First-principles data

| formula | space group | theory | result |
|---|---|---|---|
| LiBa2ReN4 | P21/m | DFT (r2SCAN) | conduction-band effective mass along c 0.44 m₀; electron mass parallel to the b-axis 0.65 m₀; effective electron mass along a* 2.8 m₀ |
| Ca2TiTaN4 | P2/m | DFT (r2SCAN) | bulk modulus B 202 GPa |
| FrAmTe4 | P4/nbm | r²SCAN+rVV10 | computed VBM–CBM gap 0.00 eV |
| PbPdF5 | C2/c | DFT (r2SCAN) | enthalpy of formation -1.95 eV per atom |